Simulation summary

[DFT-r2SCAN] a-In-Ga-O (cation ratio In:Ga = 2:1), H atom (of a hydroxyl; nearest O at 0.974 and 1.87 Å; its O has In at 2.19 Å (which has 6 O), In at 2.20 Å (6 O), In at 2.34 Å (4 O)) at interstitial H (charge -1; as a hydroxyl; nearest metals In at 2.5 Å, Ga at 2.6 Å, In at 2.6 Å, In at 2.7 Å and In at 3.3 Å) (remark: such values missed their lab check, which had only other elements; a learned potential made the glass; metals trap two of the electrons, and in HSE06 such forms are almost never as stable as charge +1): C_Q(²H) = 0.270 MHz, electric field gradient asymmetry parameter = 0.04
[DFT-HSE06] zinc-blende CdTe, Hf dopant on a Cd site (HfCd) (remark: a further charge may be stable): upper limit of the stable charge-state range = 2 e, lowest stable charge state = 0.00 e
[harmonic transition-state theory on r2SCAN+rVV10//rev-vdW-DF2] the reaction Al(CH3CH(CH2)CH3)3Cl* + Ni(tmeda)Cl* → Ni(CH3CH(CH2)CH3)(tmeda)Cl* + Al(CH3CH(CH2)CH3)2Cl* on Al-terminated Ni2Al3(10-11), tmeda: tetramethylethylenediamine (remark: the same calculation in rev-vdW-DF2 missed its lab check on barriers; may include the slab's own magnetism; only an estimate, as no saddle converged; further bonds break past the saddle): base-10 logarithm of the per-site reverse rate constant in s⁻¹ at 300 °C and unit coverages = 10.2
[rev-vdW-DF2//r2SCAN+rVV10] (110) ZnF₂ with one additional ZnF₂ unit, ligand transfer F* + SiHCl(CH3)2 → Cl* + SiHF(CH3)2, which hands Cl to the added Zn atom (originally bonded to 5 F), lateral cell area of 1.65 nm² (remark: not checked against measurements): energy of the most strongly bound state found relative to the separated reactants = -1.63 eV